Computed values

Calculations on TaLuSr2O6 (No. 14) with hybrid DFT (HSE06) yield a calculated band gap of 4.51 eV.